Computed values

1. YCo2AlC [Cmcm], Hf_Y center, on 1 of 6 sublattice sites: PET-OMAD-S (machine-learned potential) energy of substitution 0.34 eV